Relaxed structures from a DFT study of one Cl2 molecule in organosilicate glass (SiCOH) with one methyl group to each Si (modelled as Si22C22O33H66)

They can include metastable forms, forms that only their symmetry keeps from distorting, and reference structures, such as a clean host or a free molecule. Many lattices were held, and may come from another functional. Learned potentials proposed many of the starting structures, and made any amorphous part.

A cell of the film with one added Cl2 (22 C, 2 Cl, 66 H, 33 O and 22 Si atoms), relaxed in r2SCAN+rVV10:
145
Lattice="11.0894 -0.0019 -0.0105 -0.0254 12.0279 0.3979 -0.02 0.3939 12.4046" pbc="T T T"
C 5.873 2.06 0.275
Si 4.773 3.532 0.251
H 1.274 1.674 0.353
O 1.287 7.001 0.36
Cl 10.079 9.842 0.371
C 0.955 2.7 0.562
O 5.621 4.871 0.648
H 11.014 2.655 0.908
O 6.152 7.401 1.002
Si 6.368 9.026 1.043
H 6.3 1.915 1.272
O 3.681 6.561 1.262
O 3.606 3.343 1.368
H 4 9.576 1.351
Si 5.238 6.18 1.548
H 8.999 2.583 1.662
H 9.593 4.258 1.691
Si 2.111 6.546 1.691
H 10.862 0.144 1.779
Si 2.052 3.463 1.826
H 10.022 7.211 1.809
H 7.873 3.916 1.929
O 7.766 9.301 1.873
C 4.919 9.801 1.907
H 5.018 10.889 1.971
C 8.886 3.559 2.148
O 1.676 5.03 2.092
H 8.518 6.371 2.203
H 1.065 11.014 2.356
C 9.291 7.031 2.603
H 2.053 8.726 2.807
H 1.097 0.476 2.921
H 4.799 9.416 2.926
C 0.433 11.718 2.909
H 7.388 11.948 2.856
C 1.816 7.696 3.094
Si 8.563 8.631 3.136
O 1.923 2.704 3.257
C 5.472 5.847 3.343
H 6.065 0.524 3.443
H 9.798 6.505 3.411
H 0.782 7.683 3.448
H 6.502 5.59 3.608
O 9.74 9.632 3.586
H 4.83 5.012 3.651
H 5.192 6.724 3.936
H 2.464 7.436 3.939
C 6.945 11.936 3.859
Si 9.134 3.423 3.971
H 6.647 10.906 4.07
Si 10.59 10.855 4.225
O 10.704 3.31 4.37
O 7.498 8.474 4.363
O 8.328 2.143 4.529
Si 8.152 0.547 4.717
Si 1.157 2.931 4.682
O 8.513 4.746 4.684
H 3.713 11.961 4.938
H 4.262 1.554 5.011
O 9.579 11.862 4.997
H 2.057 5.192 5.094
O 0.531 10.216 5.313
C 3.921 0.588 5.401
H 0.02 5.948 5.395
O 1.232 1.519 5.49
H 10.27 7.499 5.486
C 2.014 4.249 5.649
H 3.044 3.94 5.862
Si 8.772 5.59 6.049
C 10.371 6.515 5.956
H 4.865 8.116 6.011
Si 7.318 8.216 5.961
O 7.553 0.291 6.202
H 5.446 9.779 6.236
O 7.53 6.629 6.259
H 1.736 7.856 6.343
Si 2.381 0.788 6.393
H 4.715 12.192 6.387
C 5.634 8.731 6.49
H 1.523 4.428 6.611
O 8.466 9.059 6.747
Si 0.901 10.099 6.89
H 10.77 6.669 6.962
C 1.867 8.552 7.176
O 8.761 4.526 7.274
H 2.934 8.774 7.269
O 1.795 11.387 7.316
H 5.522 8.62 7.575
O 2.698 1.7 7.705
Si 7.874 0.335 7.79
O 10.632 10.121 7.771
H 3.183 5.907 7.979
O 9.149 1.304 8.075
H 1.538 8.049 8.09
Si 9.134 9.638 8.104
H 5.945 1.791 8.249
H 4.533 4.778 8.167
C 6.344 0.862 8.67
C 3.898 5.495 8.699
O 8.245 10.86 8.671
Si 9.018 4.622 8.876
H 4.536 6.314 9.046
H 5.545 12.122 8.957
O 0.511 1.38 9.161
Si 2.06 1.865 9.196
O 9.806 6.01 9.153
Si 10.052 1.819 9.332
O 10.022 3.44 9.328
O 9.142 8.532 9.272
H 6.868 3.615 9.507
H 6.772 5.374 9.548
O 2.129 3.438 9.592
H 6.512 1.008 9.742
H 3.188 8.499 9.668
C 7.416 4.521 9.785
Si 3.024 4.688 10.106
Si 9.838 7.326 10.098
C 3.033 0.833 10.377
H 4.08 1.148 10.375
O 0.312 7.708 10.353
H 2.98 11.809 10.465
C 3.062 8.39 10.749
C 9.328 1.203 10.909
H 7.567 4.509 10.869
O 2.027 5.734 10.857
H 8.413 1.763 11.129
O 4.103 4.115 11.182
Si 1.643 7.289 11.177
H 3.988 7.979 11.166
H 2.92 9.388 11.175
H 7.362 9.598 11.183
H 5.637 10.002 11.163
H 9.042 12.171 11.253
H 2.659 0.906 11.403
H 7.853 6.799 11.441
C 8.907 7.01 11.644
C 6.562 10.095 11.742
H 10.014 1.342 11.75
Cl 0.602 10.843 11.824
H 6.814 11.161 11.795
H 6.679 2.572 11.973
H 0.942 3.658 12.028
H 9.325 6.15 12.18
H 8.944 7.867 12.316
H 5.301 1.547 12.412

A cell of the film with one added Cl2 (22 C, 2 Cl, 66 H, 33 O and 22 Si atoms), relaxed in r2SCAN+rVV10:
145
Lattice="11.0894 -0.0019 -0.0105 -0.0254 12.0279 0.3979 -0.02 0.3939 12.4046" pbc="T T T"
C 5.927 2.159 0.153
Si 4.807 3.619 0.203
O 1.224 7.052 0.296
H 1.055 1.74 0.353
C 0.92 2.824 0.408
H 10.96 3.011 0.634
O 5.63 4.919 0.751
O 6.117 7.484 0.849
Si 6.398 9.095 1.012
O 3.647 6.63 1.095
H 6.297 1.924 1.157
O 3.593 3.326 1.252
H 4.027 9.658 1.28
Si 5.198 6.311 1.485
Si 2.098 6.597 1.597
Si 2.037 3.504 1.701
H 10.697 0.062 1.771
H 9.048 2.517 1.762
H 9.569 4.214 1.833
H 10.064 7.12 1.855
O 7.767 9.272 1.894
C 4.936 9.874 1.856
H 5.043 10.961 1.921
O 1.712 5.073 2.012
H 7.869 3.796 2.086
H 8.538 6.299 2.207
H 0.894 10.913 2.247
C 8.899 3.472 2.278
C 9.3 6.964 2.621
H 1.036 0.392 2.782
H 2.085 8.756 2.766
C 0.327 11.637 2.843
H 4.788 9.495 2.873
H 7.409 11.909 2.889
C 1.835 7.723 3.028
O 1.87 2.698 3.094
Si 8.556 8.563 3.128
C 5.333 6.234 3.319
H 0.803 7.714 3.39
H 6.054 0.395 3.482
H 9.765 6.451 3.466
O 9.729 9.545 3.637
H 4.53 5.614 3.73
H 6.286 5.834 3.679
H 5.223 7.243 3.727
H 2.485 7.433 3.861
C 6.958 11.847 3.886
Cl 5.067 2.986 3.999
Si 9.184 3.293 4.09
H 6.704 10.798 4.064
Si 10.572 10.795 4.234
O 7.471 8.333 4.327
O 10.748 3.074 4.446
O 8.319 2.048 4.646
Si 1.25 2.827 4.596
Si 8.137 0.447 4.776
O 8.662 4.635 4.841
H 2.011 5.134 4.983
O 9.576 11.791 5.036
H 3.798 11.466 5.236
O 1.524 1.397 5.312
O 0.558 10.217 5.316
H 4.731 0.798 5.524
C 2.03 4.197 5.552
H 10.293 7.407 5.61
H 0.11 5.895 5.708
Cl 5.699 3.471 5.817
H 3.071 3.969 5.796
Si 7.263 8.077 5.917
H 5.222 9.434 5.947
H 4.845 7.704 6.107
Si 8.828 5.5 6.202
C 10.401 6.47 6.168
C 3.984 12.04 6.152
O 7.556 6.52 6.294
Si 2.434 0.663 6.443
H 1.786 7.9 6.359
C 5.542 8.493 6.405
H 1.507 4.354 6.502
O 7.493 12.159 6.641
O 8.347 9.023 6.669
Si 0.841 10.09 6.914
H 4.457 11.373 6.88
H 10.726 6.721 7.183
C 1.919 8.617 7.175
H 2.975 8.897 7.206
O 8.768 4.478 7.468
H 5.47 8.607 7.493
O 1.556 11.447 7.455
O 2.748 1.719 7.645
O 10.547 9.957 7.735
H 3.249 6.15 7.941
Si 9.048 9.476 8.048
O 9.138 1.12 8.083
H 4.68 5.127 8.094
H 1.664 8.112 8.11
Si 7.818 12.199 8.228
H 5.961 1.674 8.272
C 3.998 5.777 8.649
C 6.359 0.769 8.745
O 8.196 10.683 8.712
O 0.439 1.903 8.858
H 4.571 6.635 9.016
Si 2.032 2.082 9.065
Si 8.829 4.569 9.096
O 9.061 8.239 9.08
H 5.537 12.046 9.137
Si 9.996 1.718 9.327
O 2.314 3.64 9.417
H 6.76 5.848 9.403
H 6.457 4.11 9.538
O 9.871 5.758 9.487
O 9.385 3.176 9.706
H 3.122 8.784 9.697
H 6.59 1.004 9.79
C 7.163 4.907 9.792
Si 3.147 4.891 10.019
Si 9.836 7.257 10.116
O 0.29 7.763 10.256
C 2.71 0.95 10.354
H 3.798 1.065 10.416
H 2.475 11.941 10.466
C 9.898 0.608 10.797
O 2.11 5.898 10.766
C 2.93 8.666 10.767
H 7.196 4.984 10.884
H 10.258 11.639 10.954
H 8.866 0.488 11.144
O 4.186 4.314 11.131
Si 1.622 7.412 11.116
H 5.743 10.146 11.133
H 2.623 9.642 11.16
H 7.48 9.82 11.206
H 2.292 1.125 11.349
H 3.864 8.383 11.261
H 10.483 1.01 11.63
H 7.898 7.125 11.625
C 8.978 7.261 11.73
H 1.098 3.648 11.826
C 6.639 10.25 11.756
H 6.775 2.733 11.913
H 6.831 11.323 11.871
H 5.375 1.673 12.181
H 9.142 8.201 12.266
H 9.36 6.45 12.357

A cell of the film with one added Cl2 (22 C, 2 Cl, 66 H, 33 O and 22 Si atoms), relaxed in r2SCAN+rVV10:
145
Lattice="11.0894 -0.0019 -0.0105 -0.0254 12.0279 0.3979 -0.02 0.3939 12.4046" pbc="T T T"
C 5.726 1.968 0.241
C 0.608 3.229 0.171
H 10.67 3.471 0.445
O 5.508 4.755 0.561
O 3.33 3.357 1.047
O 6.381 7.183 0.965
Si 6.591 8.815 1.048
Cl 2.747 12.047 1.12
O 3.826 6.679 1.243
H 4.212 9.443 1.222
H 5.929 1.73 1.29
Si 1.8 3.687 1.493
Si 5.314 6.076 1.491
Si 2.234 6.757 1.551
C 5.11 9.589 1.831
O 1.679 5.266 1.894
H 5.269 10.665 1.946
H 9.009 2.391 2.014
H 9.297 4.136 2
O 7.905 9.107 1.985
H 10.127 6.966 2.067
H 0.32 11.118 2.079
H 9.838 11.896 2.199
H 7.664 3.513 2.272
H 8.576 6.169 2.324
H 0.212 0.649 2.517
C 8.726 3.341 2.483
H 2.136 8.936 2.677
C 10.78 11.716 2.733
O 1.471 2.836 2.837
C 9.334 6.797 2.799
H 4.915 9.178 2.829
C 1.89 7.903 2.946
H 7.35 11.969 3.015
Cl 3.091 12.026 3.076
C 5.52 5.658 3.275
H 0.844 7.884 3.266
Si 8.595 8.406 3.28
H 5.964 0.509 3.523
H 4.862 4.818 3.528
H 6.541 5.379 3.551
H 9.76 6.248 3.64
H 2.507 7.641 3.814
O 9.758 9.368 3.849
H 5.237 6.508 3.906
C 6.833 11.912 3.98
H 6.511 10.873 4.108
Si 9.048 3.263 4.298
Si 10.396 10.796 4.276
Si 1.138 2.938 4.428
O 7.447 8.242 4.433
O 10.639 3.179 4.605
H 1.968 5.243 4.688
Si 7.987 0.396 4.944
O 8.27 1.986 4.909
O 1.513 1.503 5.098
O 8.468 4.576 5.058
H 3.193 4.054 5.157
C 2.124 4.291 5.207
O 0.592 10.453 5.217
O 9.37 11.636 5.211
H 4.596 1.297 5.263
H 4.042 11.654 5.382
H 10.318 7.259 5.63
C 4.089 0.44 5.719
H 0.027 5.696 5.851
Si 7.282 8.097 6.045
H 4.84 7.994 6.108
H 5.417 9.674 6.228
Si 2.405 0.883 6.306
H 1.872 4.417 6.265
C 10.361 6.364 6.259
H 1.679 7.99 6.301
Si 8.737 5.484 6.378
O 7.502 6.547 6.485
C 5.604 8.643 6.547
O 8.435 9.002 6.745
H 3.023 9.018 6.827
Si 0.903 10.251 6.803
O 7.303 12.076 6.786
H 4.691 12.126 6.945
C 1.974 8.771 7.008
H 10.705 6.668 7.252
O 1.644 11.603 7.332
O 2.543 1.996 7.489
H 5.492 8.6 7.636
O 8.695 4.532 7.691
O 10.636 10.086 7.67
H 3.361 6.051 7.837
H 4.603 4.794 7.91
H 1.877 8.364 8.017
Si 9.188 9.514 8.075
O 8.83 1.238 8.216
Si 7.68 12.123 8.366
H 5.691 1.352 8.543
C 4.078 5.553 8.501
O 0.192 2.054 8.672
H 4.816 6.294 8.819
O 8.308 10.673 8.785
C 6.179 0.453 8.938
Si 1.782 2.236 8.908
O 9.326 8.293 9.121
Si 8.844 4.683 9.307
H 5.435 11.655 9.288
Si 9.836 1.807 9.358
O 2.07 3.76 9.382
H 3.575 8.603 9.507
O 10.019 5.78 9.604
H 6.454 4.529 9.816
H 6.985 6.217 9.762
O 9.28 3.236 9.903
Si 3.184 4.809 9.928
H 6.407 0.634 9.993
C 2.392 1.003 10.138
C 7.267 5.208 10.086
Si 10.136 7.315 10.135
O 0.62 7.753 10.099
H 2.252 12.019 10.135
H 3.445 1.173 10.384
C 3.291 8.666 10.562
C 9.928 0.608 10.759
O 2.43 5.952 10.806
H 3.001 9.701 10.776
H 10.315 11.677 10.822
O 4.178 4.006 10.939
H 1.79 1.083 11.049
Si 1.944 7.491 11.006
H 6.022 9.816 11.123
H 8.927 0.41 11.159
H 7.338 5.217 11.179
H 4.172 8.429 11.169
H 7.753 9.489 11.27
H 10.539 0.974 11.589
H 0.797 4.122 11.626
C 9.488 7.415 11.845
C 6.89 9.923 11.781
H 8.413 7.227 11.902
H 7.081 10.997 11.892
H 5.255 1.48 12.182
H 6.666 2.561 12.153
H 9.695 8.382 12.314
H 0.63 2.542 12.412
H 9.992 6.646 12.441
Si 4.626 3.846 12.498
O 1.522 7.678 12.573

A cell of the film with one added Cl2 (22 C, 2 Cl, 66 H, 33 O and 22 Si atoms), relaxed in r2SCAN+rVV10:
145
Lattice="11.0894 -0.0019 -0.0105 -0.0254 12.0279 0.3979 -0.02 0.3939 12.4046" pbc="T T T"
H 1.02 1.595 0.294
O 1.405 7.129 0.311
C 0.847 2.669 0.422
O 5.598 4.838 0.476
H 10.925 2.792 0.808
H 6.377 1.887 0.94
Cl 2.451 10.32 0.89
O 3.592 3.213 1.02
O 6.273 7.309 1.017
O 3.769 6.595 1.245
Si 6.481 8.93 1.195
Si 5.3 6.094 1.472
Si 2.078 3.397 1.578
Si 2.185 6.526 1.613
H 9.202 4.076 1.721
H 8.911 2.333 1.835
O 1.758 4.974 1.834
H 10.193 6.93 1.875
O 7.95 9.165 1.883
H 4.201 9.064 2.091
H 10.24 11.96 2.122
H 8.611 6.192 2.163
H 5.008 10.65 2.227
C 8.712 3.298 2.313
H 7.632 3.477 2.262
C 5.145 9.568 2.323
H 7.332 0.252 2.526
C 9.399 6.799 2.614
H 0.85 11.782 2.603
H 10.97 0.968 2.985
O 2.034 2.658 3.028
H 1.742 8.559 2.95
C 10.934 11.985 2.97
C 1.83 7.487 3.143
Si 8.735 8.435 3.111
C 5.544 5.614 3.236
H 6.179 1.24 3.45
H 5.379 9.349 3.371
C 6.84 0.369 3.499
H 4.918 4.745 3.475
H 6.58 5.362 3.482
H 9.812 6.249 3.46
H 0.901 7.165 3.619
O 9.977 9.369 3.554
H 5.245 6.431 3.902
H 2.643 7.345 3.865
Si 9.287 3.301 4.067
H 6.191 11.514 4.056
O 10.899 3.47 4.17
Si 10.417 10.77 4.247
O 7.653 8.288 4.326
Si 1.328 2.975 4.464
Si 8.095 0.504 4.839
O 8.869 1.921 4.792
H 2.27 5.22 4.834
O 8.596 4.54 4.858
O 9.155 11.338 5.098
H 3.758 11.971 5.06
H 4.387 1.519 5.179
O 1.294 1.588 5.316
O 0.536 10.417 5.278
C 2.28 4.267 5.372
C 3.939 0.586 5.536
H 3.326 3.961 5.489
H 10.366 7.291 5.473
H 0.126 5.756 5.702
H 4.917 8.022 5.828
Si 7.38 8.067 5.912
C 10.422 6.39 6.093
H 5.531 9.669 6.09
Si 8.828 5.459 6.178
O 7.385 0.349 6.288
O 7.565 6.49 6.281
C 5.679 8.614 6.346
Si 2.33 0.897 6.375
H 1.879 4.426 6.378
H 1.646 7.953 6.357
H 4.645 12.134 6.591
O 8.493 8.918 6.723
Si 0.873 10.226 6.857
H 2.971 8.956 6.971
H 10.72 6.698 7.101
C 1.909 8.722 7.089
H 5.507 8.505 7.423
O 1.671 11.55 7.354
O 8.819 4.481 7.474
O 2.525 1.901 7.639
O 10.597 10.135 7.719
H 4.332 4.869 7.871
H 3.069 6.108 7.864
H 1.754 8.307 8.089
Si 9.132 9.563 8.052
O 8.998 1.227 8.198
Si 7.725 12.268 8.265
H 5.856 1.65 8.515
C 3.817 5.61 8.491
O 8.175 10.739 8.612
C 6.237 0.669 8.82
H 4.557 6.356 8.797
H 5.418 11.963 9.037
O 0.349 1.625 9.142
Si 1.905 2.076 9.136
Si 8.893 4.668 9.09
O 9.219 8.436 9.197
O 9.918 5.891 9.408
H 6.85 5.977 9.367
Si 9.863 1.757 9.471
O 1.99 3.659 9.499
H 6.502 4.25 9.475
H 3.467 8.336 9.615
O 9.5 3.316 9.742
C 7.22 5.024 9.763
H 6.421 0.691 9.897
Si 3.037 4.811 9.956
Si 9.968 7.346 10.131
H 3.961 1.358 10.214
C 2.91 1.071 10.304
O 0.446 7.772 10.26
H 2.802 12.035 10.459
C 3.141 8.548 10.638
H 2.841 9.598 10.678
O 4.186 4.131 10.889
H 7.218 5.095 10.855
O 2.21 5.872 10.866
C 9.405 0.791 10.977
Si 1.771 7.418 11.128
H 7.153 9.711 11.248
H 9.453 11.738 11.199
H 8.368 1.003 11.261
H 2.609 1.21 11.345
H 3.998 8.404 11.304
H 5.47 10.211 11.509
H 6.78 2.673 11.671
H 8.066 7.147 11.672
H 10.039 1.055 11.827
H 0.862 3.544 11.844
C 9.147 7.289 11.761
H 5.436 1.561 12.015
C 6.466 10.178 11.963
H 6.798 11.213 12.11
H 9.317 8.212 12.324
Cl 0.711 10.863 12.314
C 5.945 2.47 12.35
Si 4.784 3.895 12.38
H 9.547 6.458 12.351

A cell of the film with one added Cl2 (22 C, 2 Cl, 66 H, 33 O and 22 Si atoms), relaxed in r2SCAN+rVV10:
145
Lattice="11.0894 -0.0019 -0.0105 -0.0254 12.0279 0.3979 -0.02 0.3939 12.4046" pbc="T T T"
C 5.77 1.923 0.087
C 0.614 3.176 0.27
O 5.581 4.715 0.483
H 10.703 3.328 0.673
O 3.397 3.322 0.921
O 6.473 7.123 0.946
Si 6.708 8.752 0.994
H 5.978 1.654 1.127
Cl 2.773 11.96 1.137
O 3.913 6.654 1.184
H 4.338 9.403 1.22
Si 5.388 6.02 1.437
Si 1.909 3.652 1.481
Si 2.327 6.731 1.532
C 5.257 9.571 1.791
H 8.9 4.029 1.889
O 1.791 5.233 1.873
O 8.042 9.031 1.908
H 5.42 10.651 1.852
H 8.888 2.264 1.98
H 10.224 6.808 2.049
H 0.309 11.261 2.097
H 9.784 11.94 2.232
H 8.631 6.078 2.251
H 7.447 3.185 2.428
C 8.541 3.179 2.474
H 7.321 0.168 2.604
H 0.101 0.711 2.645
H 2.279 8.891 2.693
C 9.397 6.674 2.751
H 5.096 9.203 2.812
C 10.721 11.77 2.777
O 1.733 2.804 2.857
C 2.01 7.86 2.947
Cl 3.121 11.891 3.091
C 5.57 5.573 3.216
Si 8.719 8.318 3.203
H 0.963 7.861 3.263
H 6.041 0.95 3.548
H 4.906 4.732 3.455
H 6.587 5.288 3.498
C 6.804 0.167 3.571
H 9.775 6.113 3.606
O 9.942 9.237 3.725
H 2.62 7.568 3.81
H 5.283 6.415 3.856
H 6.268 11.231 4.059
Si 9.119 3.221 4.226
Si 10.377 10.714 4.241
O 10.729 3.38 4.327
Si 1.212 2.997 4.386
O 7.579 8.229 4.372
H 2.091 5.269 4.714
Si 8.02 0.38 4.938
O 8.661 1.862 4.966
O 8.456 4.477 5.015
H 4.437 1.434 5.148
O 1.389 1.569 5.151
C 2.187 4.312 5.236
O 0.573 10.491 5.214
O 9.188 11.331 5.155
H 3.251 4.045 5.254
H 3.995 11.745 5.418
H 10.313 7.21 5.539
C 4.018 0.583 5.694
H 0.021 5.652 5.79
H 4.882 8.087 5.853
Si 7.33 8.058 5.969
C 10.346 6.321 6.177
H 5.534 9.715 6.152
Si 2.328 0.943 6.324
H 1.871 4.439 6.275
Si 8.726 5.433 6.301
O 7.482 6.489 6.375
H 1.593 7.967 6.384
C 5.645 8.653 6.396
H 4.708 0.344 6.507
H 2.995 9.018 6.644
O 8.468 8.897 6.763
Si 0.892 10.269 6.794
O 7.282 12.14 6.77
C 1.978 8.8 6.981
H 10.668 6.637 7.175
O 1.626 11.622 7.327
O 2.441 2.02 7.541
H 5.45 8.533 7.468
O 8.703 4.514 7.638
O 10.63 10.087 7.661
H 4.376 4.738 7.773
H 3.167 6.028 7.799
H 2.013 8.478 8.024
Si 9.191 9.496 8.071
O 8.724 1.241 8.301
C 3.919 5.508 8.403
Si 7.621 12.107 8.361
H 5.621 1.286 8.624
H 4.701 6.227 8.667
O 8.275 10.658 8.725
O 0.097 2.024 8.76
C 6.087 0.337 8.912
Si 1.691 2.201 8.975
H 5.338 11.561 9.133
Si 8.82 4.734 9.247
O 9.357 8.332 9.176
Si 9.724 1.838 9.432
O 1.992 3.708 9.493
O 10.032 5.796 9.527
H 3.646 8.522 9.491
H 6.414 4.695 9.638
H 7.015 6.36 9.575
O 9.19 3.298 9.911
Si 3.143 4.777 9.904
C 7.236 5.35 9.941
H 6.285 0.375 9.987
Si 10.177 7.303 10.128
O 0.662 7.733 10.096
H 2.22 11.961 10.081
C 2.309 0.92 10.152
H 3.348 1.11 10.441
C 3.345 8.622 10.538
H 3.061 9.665 10.713
O 4.247 4.014 10.829
O 2.449 5.92 10.829
C 9.758 0.708 10.892
H 1.677 0.913 11.046
H 7.241 5.379 11.035
Si 1.984 7.47 11.005
H 10.024 11.72 11.002
H 7.704 9.208 11.124
H 6.061 9.854 11.123
H 4.216 8.399 11.164
H 8.758 0.654 11.338
H 10.437 1.053 11.676
H 0.666 4.13 11.738
C 6.99 9.801 11.7
H 7.394 10.817 11.765
H 8.49 7.107 11.921
C 9.559 7.322 11.851
H 5.269 1.458 12.015
H 6.708 2.502 11.989
H 0.694 2.505 12.443
Si 4.696 3.82 12.384
H 10.092 6.541 12.404
H 9.754 8.274 12.354
O 1.585 7.673 12.576

A cell of the film with one added Cl2 (22 C, 2 Cl, 66 H, 33 O and 22 Si atoms), relaxed in r2SCAN+rVV10:
145
Lattice="11.0894 -0.0019 -0.0105 -0.0254 12.0279 0.3979 -0.02 0.3939 12.4046" pbc="T T T"
C 5.769 1.913 0.108
C 0.612 3.168 0.259
O 5.588 4.703 0.504
H 10.7 3.279 0.673
O 3.393 3.321 0.925
O 6.47 7.12 0.945
Si 6.702 8.749 0.99
H 5.962 1.639 1.149
Cl 2.769 11.957 1.131
O 3.91 6.642 1.184
H 4.331 9.4 1.211
Si 5.388 6.017 1.445
Si 1.901 3.65 1.476
Si 2.324 6.727 1.526
C 5.249 9.569 1.782
H 5.412 10.65 1.84
H 8.902 4.031 1.889
O 1.778 5.231 1.864
O 8.032 9.033 1.907
H 8.88 2.266 1.987
H 10.226 6.829 2.045
H 0.307 11.264 2.096
H 8.639 6.087 2.245
H 9.784 11.951 2.228
H 7.442 3.196 2.426
C 8.536 3.185 2.476
H 7.317 0.174 2.609
H 0.105 0.719 2.638
C 9.402 6.686 2.748
H 2.284 8.885 2.69
H 5.087 9.205 2.804
C 10.721 11.779 2.773
O 1.716 2.804 2.852
C 2.009 7.855 2.942
Cl 3.127 11.91 3.085
C 5.57 5.593 3.229
Si 8.715 8.325 3.204
H 0.961 7.862 3.256
H 4.905 4.757 3.48
H 6.588 5.311 3.515
C 6.801 0.173 3.576
H 6.038 0.955 3.555
H 9.785 6.124 3.599
O 9.934 9.251 3.721
H 2.615 7.559 3.807
H 5.284 6.445 3.855
H 6.264 11.236 4.064
Si 9.11 3.23 4.229
Si 10.374 10.726 4.239
O 10.721 3.384 4.332
Si 1.204 3.002 4.382
O 7.58 8.233 4.376
H 2.09 5.274 4.688
Si 8.016 0.388 4.943
O 8.646 1.875 4.974
O 8.452 4.49 5.015
H 4.437 1.48 5.158
O 1.386 1.578 5.152
H 3.245 4.053 5.242
C 2.183 4.322 5.22
O 0.571 10.498 5.21
O 9.19 11.348 5.156
H 4.011 11.788 5.41
H 10.314 7.218 5.54
C 4.025 0.619 5.695
H 0.021 5.658 5.777
H 4.889 8.083 5.883
Si 7.336 8.068 5.976
C 10.349 6.326 6.174
H 5.533 9.719 6.152
Si 2.33 0.957 6.324
H 1.866 4.462 6.258
Si 8.729 5.441 6.303
O 7.489 6.5 6.387
H 1.588 7.966 6.397
C 5.653 8.662 6.41
H 4.715 0.378 6.507
H 2.993 9.026 6.6
O 8.478 8.91 6.762
Si 0.899 10.277 6.787
O 7.282 12.14 6.776
C 1.987 8.81 6.969
H 10.68 6.637 7.17
O 1.639 11.627 7.318
O 2.43 2.028 7.548
H 5.47 8.555 7.485
O 8.708 4.518 7.637
O 10.64 10.1 7.662
H 4.336 4.677 7.772
H 3.137 5.977 7.798
H 2.053 8.506 8.016
Si 9.202 9.505 8.07
O 8.714 1.248 8.312
C 3.896 5.461 8.398
Si 7.62 12.107 8.367
H 5.621 1.282 8.641
H 4.686 6.179 8.637
O 8.285 10.663 8.729
O 0.093 2.001 8.782
C 6.084 0.328 8.917
Si 1.688 2.175 8.99
H 5.333 11.557 9.129
Si 8.822 4.74 9.247
O 9.371 8.337 9.171
Si 9.715 1.838 9.446
O 1.992 3.669 9.541
O 10.035 5.8 9.525
H 3.672 8.478 9.485
H 6.416 4.702 9.641
H 7.016 6.367 9.562
O 9.193 3.306 9.915
Si 3.141 4.753 9.92
C 7.238 5.36 9.937
H 6.281 0.353 9.993
H 2.216 11.918 10.047
C 2.313 0.869 10.136
Si 10.188 7.307 10.123
O 0.676 7.728 10.087
H 3.355 1.048 10.419
C 3.367 8.594 10.53
H 3.094 9.642 10.692
O 4.262 4.011 10.841
O 2.447 5.904 10.834
C 9.729 0.716 10.913
H 1.688 0.844 11.035
H 7.243 5.4 11.031
Si 1.994 7.459 11
H 9.99 11.724 11.03
H 7.685 9.181 11.115
H 6.056 9.861 11.123
H 4.233 8.367 11.161
H 8.726 0.671 11.354
H 10.407 1.062 11.698
H 0.642 4.149 11.742
C 6.988 9.79 11.694
C 9.574 7.332 11.848
H 7.413 10.797 11.753
H 8.507 7.107 11.921
H 5.274 1.452 12.023
H 6.714 2.495 12.025
H 9.76 8.289 12.344
H 0.723 2.508 12.401
Si 4.7 3.814 12.398
H 10.115 6.56 12.404
O 1.59 7.675 12.569
